Pb2CN2Cl2 (space group C2/m) by DFT-r2SCAN => average distance between Cl and its 14 nearest neighbours 3.445 Å